{"compound": "CaNi4O8", "space_group": "R-3m", "system": "-0.5% uniaxial strain along [0001]", "method": "r2SCAN", "magnetic moment [μB/atom]": 0.15}
{"compound": "tetragonal MgLa2InN", "space_group": "P4/mmm", "method": "AM05", "formation energy [eV/atom]": -0.81}
{"compound": "orthorhombic LuInOS", "space_group": "Cmme", "method": "HSE06", "volume [Å³/atom]": 19.3}
{"compound": "tetragonal ordered Mg0.25Cd0.25Zn0.5Te", "space_group": "P-4m2", "method": "mBJ", "hole mass (harmonic mean over directions) [m_e]": 0.399}
{"compound": "trigonal Sc2PdAl6", "space_group": "P-3m1", "method": "r2SCAN", "density [g/cm³]": 3.763, "mean distance to the nearest neighbour [Å]": 2.613, "lattice constant a [Å]": 5.603, "lattice constant c [Å]": 5.814, "mean distance from the Sc site to its 18 nearest neighbours [Å]": 3.250}
{"compound": "tetragonal Ti4IrRh", "space_group": "P4/mmm", "method": "HISS", "lowest optical phonon at the zone centre (negative if imaginary) [cm⁻¹]": 109.9}
{"compound": "trigonal ordered PbGe3.5Si1.5", "space_group": "P3m1", "method": "r2SCAN", "calculated band gap [eV]": 0.00}
{"compound": "tetragonal AgGa2Ge", "space_group": "P4/mmm", "method": "PBEsol", "remark": "doubtful", "mean Fermi velocity [10⁵ m/s]": 11.30}
{"compound": "wurtz-kesterite Ag2ZnSiS4", "method": "r2SCAN", "lowest optical phonon at the zone centre (negative if imaginary) [cm⁻¹]": 34.10, "mean electronic relative permittivity": 5.806, "long-wavelength refractive index (mean over directions)": 2.410}
{"compound": "RbCu3S2", "space_group": "C2/m", "method": "r2SCAN", "volume [Å³/atom]": 18.6}
{"compound": "In2GaAsBi2", "space_group": "Imm2", "method": "HSE06", "remark": "doubtful: it includes the strain energy of another functional's geometry", "formation energy [eV/atom]": -0.12}
{"compound": "2H-AuAlO2", "space_group": "P63/mmc", "method": "PBEsol", "lowest optical phonon at the zone centre (negative if imaginary) [cm⁻¹]": 58.30}
{"compound": "rhombohedral LiAgPb2I6", "space_group": "R3", "method": "DSH", "calculated smallest direct gap [eV]": 3.668}
{"compound": "hexagonal MgCN2", "space_group": "P63/mmc", "system": "shear strain of +6.75% between the [1-100] and [0001] directions", "method": "LDA", "calculated smallest direct gap [eV]": 4.021}
{"compound": "tetragonal Ta3VPt4", "space_group": "I4/mmm", "method": "LDA", "remark": "doubtful: it includes the strain energy of another functional's geometry", "energy of mixing from VPt and TaPt in the P4/mmm structure [meV/atom]": 9.662}
{"compound": "tetragonal CdCuOS", "space_group": "P4/nmm", "system": "+0.75% (100) biaxial strain", "method": "LDA", "calculated band gap [eV]": 0.00}